DFT results

1. cubic antiperovskite Sr3GeO: DFT (PBEsol) lowest zone-centre optic mode frequency (negative when imaginary) 70.25 cm⁻¹